CdMg2Te4Zn (space group Pm, No. 6) was studied in DFT (r2SCAN), where its volume per atom equals 32.8 Å3/atom.

Within DFT-PBEsol, Pd3Pt (space group P-6m2, No. 187) (using the PtAu3 cell parameters) is found to have a basal-plane ρ_e-ph at 300 K of 28.18 uOhm cm, a phonon-limited electrical resistivity ρ_c at 300 K of 48.70 uOhm cm, an EPC constant λ of 0.887 and an electronic mean free path at T = 300 K of 2.287 nm.

BeCu2SnTe4 (space group I-4, No. 82) was studied in hybrid DFT (HSE06), where its ΔH_f equals -0.32 eV per atom.

Within PBE0-1/3, Ca2MgSe3 (space group P-3m1, No. 164) (using the Ca2MgS3 cell parameters) is found to have a calculated bandgap energy of 3.98 eV.